DFT results

- bare AlN(11-20), reaction Sc (adatom) + Al (top layer) → Sc (top layer) + Al (adatom) (an adatom's exchange into the top layer), cell cross-section 1.07 nm² parallel to the surface: r²SCAN+rVV10 ZPE correction to the reaction energy -0.02 eV
- Ge(111):Cl (1 Cl per top Ge), etch step F(g) → F (on the site's own Ge), with none of the surface's bonds parted (the first reaction of F• near the Ge-Ge back bond of (*Ge)3GeCl), computational cell spanning 1.25 nm² in the surface plane: r²SCAN+rVV10 (remark: a state is metallic, and so sensitive to the k-mesh) ZPE correction to ΔE_rxn (product relative to separated reactants) 0.04 eV
- hydroxylated wz-ZnO(0001) with 5.6 bridging OH per nm², reaction OH* + H2S → SH* + H2O (surface group's replacement), cell cross-section 1.08 nm² parallel to the surface: r²SCAN+rVV10 (remark: other bonds change too; the polar slab has an unscreened field; the product isn't quite the equation's) change in the reaction energy on including ZPE, for separated reactants going to separated products 0.16 eV
- Zn2SiO4 in the amorphous state, reaction Si-O + HCl → Si-Cl + H-O of one molecule with one Si-O bond, at one 1.66 Å bond picked for a low transition state and for a low product, with the attacked Si bonded to 4 O, and the leaving O to 1 Si and 2 Zn at angles of 125° and 130° to the bond: r²SCAN+rVV10 (remark: a learned potential made the glass; other bonds change too; the molecule splits at another bond first) ZPE-corrected minus uncorrected reaction energy (both measured from the free gas and the empty glass) 0.15 eV
- hydrogen-passivated Si0.5Ge0.5(100)-2×1 surface with a single H bonded to every dimer atom, etch step H(g) → H (on the site's neighbour Si), with none of the surface's bonds parted (the first reaction of H• near the Si-Si back bond of (*Si)2SiH2; once the site has reacted with 1 H2), near the site: one Si that starts bonded to Si at 2.35, Si at 2.36, Si at 2.39 and Ge at 2.41 Å, 1.22 nm² cell: r²SCAN+rVV10 (remark: one random arrangement of the alloy) ZPE correction to ΔE_rxn (product relative to separated reactants) 0.15 eV
- adsorbate-free InP(110), etch step (*F)(*P)(*PF)2InF2 → the surface without it + InF3(g) (InF3 leaving; once the site has reacted with 3 F2), simulation cell with a 1.47 nm² cross-section parallel to the surface: r²SCAN+rVV10 (remark: other bonds change too) ZPE correction to ΔEr to the separated products -0.04 eV
- clean 2×2 adatom–rest-atom reconstructed Si(111), etch step Br2(g) → 2 Br (each on 1 Si), with the surface's Si-Si and Si-Si and Si-Si parted, and Si-Si formed (Br2 breaking its Br-Br bond), simulation cell with a 1.54 nm² cross-section parallel to the surface: r²SCAN+rVV10 ZPVE correction to ΔE_rxn (product relative to separated reactants) 0.02 eV
- adsorbate-free Al(111), reaction Ta(NMe2)5 → Ta(NMe2)4* + NMe2* (dissociative adsorption), cell cross-section 1.10 nm² parallel to the surface: r²SCAN+rVV10 (remark: a structure isn't fully relaxed) ZPE(product) − ZPE(separated reactants) -0.05 eV
- Ta3N5 in the amorphous state, reaction Ta-N + HCl → Ta-Cl + H-N of one molecule with one Ta-N bond, for one 2 Å Ta–N bond chosen for its low-energy transition state, attacked Ta coordinated by 5 N, leaving N by 3 Ta, Ta–N–Ta angles 113° and 137° to that bond: r²SCAN+rVV10 (remark: a learned potential made the glass; other bonds change too; the molecule splits at another bond first; the attacked bond doesn't fully break) ZPE-corrected minus uncorrected reaction energy (both measured from the free gas and the empty glass) 0.16 eV
- hydroxylated hexagonal La2O3(0001) at a coverage of 10.0 OH per nm², reaction O-H* + O-AlMe(OiPr)* → (O)2Al(OiPr)* + CH4 (later ligand exchange; following O-H* + AlMe2(OiPr) → O-AlMe(OiPr)* + CH4; the grafted Al is bonded to one O and one OH of the surface), cell cross-section 1.20 nm² parallel to the surface: r²SCAN+rVV10 (remark: may be largely strain) ZPE correction to the reaction energy, with separated products as the final state -0.04 eV
- amorphous Al2SiO5, reaction Al-O + HCl → Al-Cl + H-O of one molecule with one Al-O bond, at one 1.75 Å bond picked as typical, with the attacked Al bonded to 4 O, and the leaving O to 1 Si and 2 Al at angles of 116° and 150° to the bond: r²SCAN+rVV10 (remark: a learned potential made the glass; other bonds change too; the attacked bond doesn't fully break) ZPE-corrected minus uncorrected reaction energy (both measured from the free gas and the empty glass) 0.16 eV
- bare α-quartz SiO2(0001), closed by siloxane bridges, reaction WF6 → WF5* + F* (dissociative adsorption), 1.44 nm² cell: r²SCAN+rVV10 (remark: another bond may react more easily; may be largely strain) ZPVE correction to the reaction energy from separated reactants to the product 0.01 eV